Calculated properties

formula; symmetry; functional; remark; result
ZrIrGa; Pnma; r2SCAN meta-GGA; -; "mean Bader basin volume (Zr) 13.6 Å³; mean Bader basin volume (Ir) 24.3 Å³; mean Bader basin volume (Ga) 13.8 Å³"
La2AuSi; P2_1/m; r2SCAN meta-GGA; -; "absorption of a small sphere in water (400 to 700 nm) 19 μm²/μm³; absorption of a small sphere in water (700 to 1350 nm) 5.8 μm²/μm³"
Rb4CuAgP2; C2/m; r²SCAN+rVV10; -; "electrons per atom (filled shells, Rb 4p) 6.0; band centre from the valence band top (filled shells, Rb 4p) -12.28 eV; electrons per atom (filled shells, Cu 3d) 9.8; band centre from the valence band top (filled shells, Cu 3d) -2.05 eV; electrons per atom (filled shells, Ag 4d) 9.8; band centre from the valence band top (filled shells, Ag 4d) -4.35 eV"
LiGaGeO4; R-3; HSE06 hybrid DFT; -; "theoretical least direct gap 4.77 eV; theoretical band gap with spin-orbit coupling 4.75 eV"
C8H2ClIN2S2Se2; Pc; r²SCAN+rVV10 shifted to the HSE06 gap; -; "refractive index at long wavelengths 2.17; electronic permittivity 4.71; refractive index at 589 nm 2.47; birefringence at long wavelengths 0.444; birefringence at 589 nm 0.713; onset of direct absorption at 1 per μm 2.37 eV"
Li2LaYSe4; P2/m; r2SCAN meta-GGA; -; formation energy -1.96 eV per atom
LaCrAl11; C2/m; r2SCAN meta-GGA; -; states at the Fermi level 0.41 per eV per atom
Y6Zn2Sb; Immm; r2SCAN meta-GGA; -; "mean Bader charge (Y) 1.09 e; mean Bader charge (Zn) -2.15 e; mean Bader charge (Sb) -2.22 e"
La2Mg2In; C2/m; r2SCAN meta-GGA; -; "nearest neighbours (Mg–In) 2.88 Å; nearest neighbours (La–La) 3.19 Å"
Zr6GaC4; Cmcm; r2SCAN meta-GGA; -; "mean Bader charge (Zr) 1.70 e; mean Bader charge (Ga) -1.70 e; mean Bader charge (C) -2.12 e"
CsNdS2; P6_3/mmc; r²SCAN+rVV10 shifted to the HSE06 gap; 4f levels left out; "onset of direct absorption at 1 per μm 3.50 eV; theoretical onset above band gap 0.43 eV; onset of direct absorption at 10 per μm 3.70 eV; direct absorption at 589 nm 0.00 per μm; efficiency of an ideal solar cell 0.5 μm thick by direct absorption 1.1 %"
CsK2Tl3F6; C2/m; r2SCAN meta-GGA; -; "electrons per atom (filled shells, Cs 5p) 5.9; band centre from the valence band top (filled shells, Cs 5p) -6.56 eV; electrons per atom (filled shells, K 3p) 6.0; band centre from the valence band top (filled shells, K 3p) -11.40 eV; electrons per atom (filled shells, Tl 6s) 1.8; band centre from the valence band top (filled shells, Tl 6s) -2.78 eV"